DFT results

WC gives FeH₃ (iron trihydride) (No. 221) a net magnetic moment μ of 0.14 μB/atom.

PBEsol gives SnCoPtMn (No. 216) a volume per atom of 14.7 Å³/atom.